Computed values

compound; symmetry; case; method; remark; result
SrYAgSe2S; Cmcm; holes; r2SCAN + SOC; -; "Seebeck coefficient at 300 K (doping 1e+18 per cm³) 473 μV/K; Seebeck coefficient at 300 K (doping 1e+19 per cm³) 283 μV/K; Seebeck coefficient at 300 K (doping 1e+20 per cm³) 133 μV/K; Seebeck coefficient at 300 K (doping 1e+21 per cm³) 52 μV/K"
Sr2MgBiSb; Cmc21, No. 36; p-type carriers; r2SCAN + SOC; The undoped crystal's own electrons and holes change the coefficient by 10 μV/K or more up to 10¹⁸ per cm³ at 900 K, and the second set's often at heavier doping and lower temperature too. Those values hang on the gap, and on giving electrons and holes the same relaxation time. r2SCAN usually makes a gap too narrow. HSE06 gives these bands a gap of 0.88 eV; "highest power factor over relaxation time (300 K) 5.9 ×10¹⁰ W/(m K² s); highest power factor over relaxation time (600 K) 14 ×10¹⁰ W/(m K² s); highest power factor over relaxation time (900 K) 21 ×10¹⁰ W/(m K² s)"